1. SnGe2SiO8 (P2/m): HSE06 energy of formation -1.88 eV per atom